Calculated properties

Compound & Space group & Method & Volume per atom [A^3/atom] \\
\hline
Ir4Ni & C2/m & GGA-PBEsol & 13.4 \\
TiTaSi & P4/nmm & GGA-PBEsol & 15.3 \\